Simulation summary

Formula & System & Functional & Remark & Result \\
\hline
Pb0.5Ca0.5ZrO3/PbTi0.75Zr0.25O3 interface, strained to Pb0.5Ca0.5ZrO3 (001) & - & a dielectric-dependent hybrid + SOC & this method failed a lab check: barrier for electrons & barrier height for electrons going from the first layer to the second layer -1.887 eV \\
film of InSb(110) [F-43m] on Bi2Al4O9(010) [Pbam] & - & r²SCAN+rVV10 with HSE06 band edges & - & barrier height for holes going from the film to the substrate 2.44 eV; barrier height for electrons going from the substrate to the film -1.34 eV \\
In_Ge or In_Si at the Ge/Si0.25Ge0.75(001) heterointerface & 0.79×10¹⁴ per cm² & DFT (r2SCAN) & the alloy is an ordered stand-in & energy of segregation to the interface from within Si0.25Ge0.75 -0.10 eV; E(impurity at interface) − E(impurity in bulk Ge) 0.03 eV \\
Si0.625Ge0.375/Ge on Si0.25Ge0.75(001) & - & HSE06 + SOC & - & barrier height for electrons going from the first layer to the second layer 0.415 eV; barrier height for holes going from the first layer to the second layer -0.477 eV; calculated band gap of the first layer 0.765 eV; calculated band gap of the second layer 0.704 eV \\
interface between Pd(111) and TaN(10−10) (tungsten carbide structure) & - & r²SCAN+rVV10 & this method failed its lab check & work of separation (WoS) 2.53 J m-2; work of adhesion (capped at twice the metal surface energy) 2.53 J m-2; contact angle (CA) 70 deg \\
P4/nmm SmSF(001) on P21/m PbTi3O7(001) & - & r²SCAN+rVV10 & - & work of interfacial separation 0.86 J m-2; smallest cross-interface atomic separation 2.21 angstrom; interfacial dipole energy 1.85 eV \\
Sc3InN(110) [Pm-3m]/CuGaSe2(110) [I-42d] & - & r²SCAN+rVV10 & - & smallest cross-interface atomic separation 2.20 angstrom; interfacial dipole energy -1.94 eV \\
In2Se3-tet/MoSeTe van der Waals heterostructure & - & r²SCAN+rVV10 & - & binding energy between the layers 14.26 meV/Å²; interfacial distance 3.753 angstrom; interface dipole potential step 0.04 eV \\
V2GaC(10-10) [P63/mmc]/InAs(110) [F-43m] & - & r²SCAN+rVV10 & this method failed a lab check: work of separation & work of interfacial separation 1.03 J m-2 \\
BaGe deposited on 4H-SiC(000-1) & - & DFT (r2SCAN) & - & specific interface energy γi 1.52 J m-2 \\
Fd-3m MgAl2O4(100) on P-6m2 WC(10-10) & - & r²SCAN+rVV10 & this method missed its lab check & film k-value (static, out-of-plane) 7.96 \\
IrNiTe4 bilayer & - & r²SCAN+rVV10 & - & layer-breathing force constant per unit area (Kz) 101.4 GPa/nm; ks 27.1 GPa/nm; gap between the layers' outermost nuclei 2.605 angstrom \\
Fm-3m ZrO2(110), distorted by relaxation, on P42/mnm IrO2(100) & - & r²SCAN+rVV10 & this method missed its lab check & out-of-plane static dielectric constant of the film material (bulk value) 37.8; bulk high-frequency dielectric constant of the film material along the film normal 5.33 \\
amorphous SiO2/largely crystalline HfO2 with an oxide layer of 75% Li and 25% Y & - & r²SCAN with HSE06's opening & a learned potential made the glass & calculated electronic band gap of the slab model 5.001 eV \\
crystalline V3TaN4 on amorphous ZrO2 with 2 O/nm² between them & - & DFT (r2SCAN) & a learned potential made the glass & workfunction of the detached gate metal 4.756 eV; rigid work of separation 3.452 J m-2 \\
Cd deposited on AlGaN2(000-1) & - & r²SCAN with HSE06 band edges & this method failed its lab check & n-SBH 2.80 eV; p-SBH 1.39 eV \\